First-principles data

According to r2SCAN meta-GGA, the pyrochlore Nd2Pt2O7 (100) surface (outermost layer half a layer of Nd2Pt2, subsurface O, from the bulk band edges) (remark: 4f levels left out) has an electron affinity of 2.26 eV. At the HSE06 hybrid DFT level, the Ba2CaF6 (013) surface (space group Immm) (outermost layer F, subsurface 2 F, from the bulk band edges) shows an electron affinity of 0.19 eV. According to HSE06 hybrid DFT, the BaPtO3 (11-20) surface (space group P6_3mc) (outermost layer O, subsurface BaPtO, from the bulk band edges) has an electron affinity of 2.46 eV. According to r2SCAN meta-GGA, the MgAlON (100) surface (space group Pca2_1) (outermost layer MgAlN, subsurface O, from the bulk band edges) has an electron affinity of 1.87 eV. At the r2SCAN+rVV10 level, the Ba4CaS5 (10-17) surface (space group R-3m) (outermost layer half a layer of Ca, subsurface S, from the bulk band edges) shows an electron affinity of 2.03 eV. At the r2SCAN+rVV10 level, the Ba3As14 (010) surface (space group P2_1/c) (outermost layer half a layer of BaAs2, subsurface As, As, As, Ba, As, 2 As, 2 As, As, Ba, As, As, As and BaAs2, from the bulk band edges) shows an electron affinity of 2.51 eV. According to HSE06 hybrid DFT, the Ba3NiTa2O9 (10-11) surface (space group P-3m1) (outermost layer half a layer of NiO2, subsurface BaO, from the bulk band edges) has an electron affinity of 1.35 eV. According to r2SCAN+rVV10, the (100) surface of cotunnite (PbCl2) (space group Pnma) (outermost layer Cl, subsurface Cl and Pb, from the bulk band edges) has an electron affinity of 3.48 eV.